Computed values

[r²SCAN+rVV10] individual Hf atom on an uncovered NiAl(110) substrate: distance to the nearest Ni atom (at its lowest site) = 2.36 Å, height above the clean surface's outermost atom (at its lowest site) = 1.71 Å, Bader charge (at its lowest site) = 0.67 e, magnitude of its Hirshfeld spin moment (at its lowest site) = 0.24 μB
[RPBE] single Bi adatom on the Ni(100) surface: distance to the nearest Ni atom (at the easiest hop's saddle) = 2.50 Å, height above the clean surface's outermost atom (at the easiest hop's saddle) = 2.09 Å, Bader charge (at the easiest hop's saddle) = 0.25 e, magnitude of its Hirshfeld spin moment (at the easiest hop's saddle) = 0.02 μB